Computed values

Within ωB97M-V/SMD//B3LYP-D4, the aqueous cleavage of the Si-Si bond of Si(OH)-Si at a corner of a ten-atom cage cut from silicon and capped with H, as on a (111) face (a cluster model of silicon) by OH⁻ with N(CH3)4⁺ (3 further explicit waters, etchant at 1 mol/L, its parts already together, direct path with no adduct) (remark: this method missed its lab check; the change with temperature is unreliable; a lower path may exist) is found to have a largest free energy barrier at 80 °C measured from the reactants or any preceding minimum of 69.5 kJ mol⁻¹ and a log10 of the reaction rate per bond in 1/s from the Eyring equation at 80 °C with the preassociated etchant complex at 1 M of 2.6.
Indium-site silicon next to oxygen-site nitrogen in bixbyite In2O3 (charge +4, C1 symmetry, local vibrational mode: the highest of 6 found about its light atoms, shared by the defect's Si and N) was studied in DFT-r2SCAN (remark: its lab check passed, but had no case like this; the defect has a further local mode, which wasn't calculated), where its ²⁸Si→³⁰Si isotope shift of the harmonic frequency for the defect's Si atom equals -3.8 1/cm and its harmonic wavenumber shift Δν for ¹⁵N-for-¹⁴N substitution at the defect's nitrogen atom equals -23.6 1/cm.
Within DFT-PBEsol, the band of the O-H stretch of hydrogen-bonded OH bonded to Si (the higher in wavenumber of 2 such; one mode per cell) at the reacting site after the step Mg-O-H* + Hf(NMe2)4 → Mg-O-Hf(NMe2)3* + HNMe2 (earlier: MgCp2 binds at O-H and loses Cp as CpH, then H2O replaces the grafted group's Cp with OH, releasing CpH) on α-cristobalite SiO2(101) with 4.9 single silanols per nm² (1.6 nm² cell) (remark: the product may have lower forms) is found to have an average interatomic distance in the bonds that stretch of 0.991 angstrom.
An O atom (bonded to 2 Hf at 2.03 to 2.17 Å and 1 Ti at 2.15 Å; bonded to the added Ti; 4.3 Å into the amorphous HfO2 from the electrode's outer plane) at Ti on Hf's site (2.1 Å into the amorphous HfO2 from the electrode's outer plane) in a stack of non-crystalline HfO2 confined between the (001) faces of two TiN electrodes was studied in PBEsol ΔSCF on r²SCAN geometries (remark: atoms' shifts narrowly missed their lab check; one small model of the interface; the stack has a lower, rebuilt form; the oxide's binding energies are probably too high), where its Fermi-level-referenced O 1s binding energy (calibrated with one measured line) equals 531.09 eV.
the transition state for the gas-phase ligand-exchange reaction MoH3Cl2 + SiH4 → MoH4Cl + SiH3Cl (via the spin-doublet route) was studied in ωB97X-D3(BJ), where its length of the Mo-Cl bond being cleaved equals 2.45 angstrom, its Mayer bond order (MBO) of the Mo–Cl bond being broken equals 0.51, its length of the Si-H bond being cleaved equals 1.90 angstrom, its Mayer bond order (MBO) of the Si–H bond being broken equals 0.26, its forming Mo–H bond length equals 1.71 angstrom and its MBO(Mo···H) for the bond being formed equals 0.65.
Zirconium-site cadmium in monoclinic O2Zr in P21/c (charge -1, spin 1/2, about C1 symmetry, nucleus: Zr with 7 O at 2.10 to 2.17 Å, 2.1 Å from the atom with the most spin) was studied in r²SCAN on HSE06 geometries (remark: this charge is never the stable one; the isotropic part lacks core polarization; in a test radical the isotropic part was over 25% off the all-electron value), where its Zr-91 spin-dipolar hyperfine constant A_dip (A∥ = A_iso + 2A_dip) equals -0.40 MHz.
A rhodium interstitial in β-N4Si3 in P63/m (charge 0, spin 1/2, about C1 symmetry, nucleus: Si with 4 N at 1.73 to 1.75 Å, 3.18 Å from the atom with the most spin) was studied in DFT-HSE06 (remark: the isotropic part lacks core polarization), where its smallest-magnitude principal value of the ²⁹Si hyperfine tensor equals 1.18 MHz, its ²⁹Si hyperfine parameter A2 (principal values ordered by magnitude) equals 2.35 MHz and its largest-magnitude principal component of A(²⁹Si) equals 2.52 MHz.
Within RPBE ΔSCF on r²SCAN+rVV10 geometries, a surface Pt atom (bonded to 9 Pt, and to In of the adsorbate; level with the adsorbate-free surface's top heavy atom; one of 3 alike) beside reacted InMe3 (split into CH3In (on Pt) and 2 × CH3 (on Pt)) on bare (111)-oriented platinum surface (at a coverage of 0.94/nm²) (remark: its lab check passed, but had no case like this; other products may be lower) is found to have a Pt 4f7/2 BE (vs. EF, one-point calibration to experiment) of 70.98 eV and a ΔEB(Pt 4f7/2) relative to the substrate line of -0.08 eV.
Within HSE06 on r²SCAN geometries, an Ni atom inserted into amorphous In2O3 (defect charge +2, EF at mid-gap, mean over cells (lowest-energy site in each)) (remark: not checked against measurements; a learned potential made the glass; charge or spin leaves the guest in some cells; an electronic state is unsure; this method may prefer other sites) is found to have a solution energy with a gas-phase Ni atom as reference of -6.16 eV.
A carbon interstitial in ZnO (zinc oxide) (net charge: +1, unpaired electrons: 1) was studied in DFT-PBEsol (remark: from a small supercell, whose images affect the defect strongly; rough, as an atom is too loosely held to be harmonic), where its on-site force constant of C along the softest direction equals 3.8 eV/Å², its on-site IFC of C (intermediate axis) equals 11.3 eV/Å² and its on-site force constant of C along the stiffest direction equals 71.7 eV/Å².
Within DFT-PBEsol, O diffusion along the coincidence interface of Ir(111) with Ti-terminated TiN(111) (matched at 16:13 surface cells, rotated by 13.9°, TiN strained by 0.8% and 0.8%) (remark: the same calculation in r2SCAN missed its lab check; an idealized interface; metastable, as the host can rebuild around the defect) is found to have a segregation energy referenced to the solute's lowest-energy site in bulk Ir (negative values favor segregation) of -3.29 eV.
the reaction hfac* → CF3C(O)CC(CF3)O* + H* on Al/Cu-terminated η2-CuAl(001) (axes b < c < a) (hfac: hexafluoroacetylacetonate) was studied in rev-vdW-DF2 (remark: not checked against measurements), where its ΔE_rxn (species adsorbed separately) equals 0.68 eV.
A hydrogen interstitial next to aluminum-site boron in AlN (aluminum nitride) (net magnetization 1 μB (q = 0), 0 μB (q = -1), metastable geometry for q = 0) was studied in HISS (remark: one charge is never the lowest (negative U)), where its ΔQ (0/-1) equals 1.21 amu^½ Å and its largest atom displacement on changing charge state, 0/-1 equals 0.14 angstrom.
Within DFT-r2SCAN, F on N's site in wurtzite GaN in P63mc (charge 0, C1 symmetry) is found to have a mean separation of the defect's fluorine atom from 2 neighbouring gallium atoms of 1.946 angstrom and a total spin magnetic moment of 0 Bohr magnetons.
Within LAK + Landauer transport, Al substituting for Ti at the (101) twin boundary in C54 TiSi2 (2.49 solute atoms per nm², with a the shortest axis and c the longest) (remark: the same calculation in r2SCAN missed its lab check on pure metals' clean boundaries; may not be converged) is found to have a solute-induced increase in specific grain boundary resistance of 0.343 fΩ m², a RA of 1.31 fΩ m², a mean electron reflection probability of 45.9 % and a Landauer conductance per unit area of 0.3506 ×10¹⁵ S/m².
Within LDA on r²SCAN+rVV10 geometries, a parallel-plate capacitor of wurtzite-type Al0.67Sc0.33N(0001) with both Pt(111) plates grounded (8 cation planes thick, ordered alloy with zigzag chains of the rarer cation, fcc Pt strained to fit the film, single domain, with 1/3 F added for each outermost cation at its top interface, at the bottom electrode) (remark: the same calculation in r2SCAN+rVV10 missed its lab check; an interface reacted; includes any change in the interface's bonding) is found to have an electron barrier change ΔΦn upon polarization switching (away from the electrode minus toward it) of -0.41 eV.